DFT results

r2SCAN run on orthorhombic ZnSnN2 (Pna21) finished: D_calc = 6.54 g cm⁻³, formation energy ΔEcp relative to the most competing phases = -71 meV/atom, cohesive energy (E_coh) = 3.67 eV atom⁻¹
G0W0 with the Bethe-Salpeter equation (from r²SCAN) run on CsH₂NaSe₂ (I4/m, tetragonal) finished: theoretical G0W0+BSE optical gap = 4.47 eV, lowest direct excitonic transition energy from G₀W₀ and the Bethe–Salpeter equation = 4.56 eV, theoretical exciton binding energy Eb accounted for in the optical band gap = 0.63 eV
G0W0 with spin-orbit coupling run on CaBiO2I (I4mm) finished: theoretical band gap = 3.2 eV
r2SCAN run on B₄CoFe₃ (Pmm2, orthorhombic) finished: formation energy from the elements = -0.3 eV atom⁻¹
an optimally tuned hybrid (PBE-based) run on Na₂(ClO₄)₂·H₂O (C2/c, monoclinic) finished: theoretical difference between the minimum direct gap and the fundamental gap with the optimally tuned hybrid functional = 0.34 eV, tuned short-range exact-exchange mixing parameter = 47.5 %, ⟨r²⟩ − ⟨r⟩² of the Wannier function used for tuning = 2.67 Å²
G₀W₀@r²SCAN, before the exciton run on Na4HgAs2 (R-3m) finished: theoretical Eg (G0W0, no excitonic correction) = 1.71 eV
r²SCAN, from the Fermi surface run on AuPd₆Tb (Fm3̄m, cubic) finished: average unscreened plasma frequency = 4.67 eV
r²SCANh run on lithium hexafluoromanganate(IV) (P4₂/mnm, tetragonal) finished: theoretical minimum direct band gap = 4.74 eV, D_calc = 3.37 g cm⁻³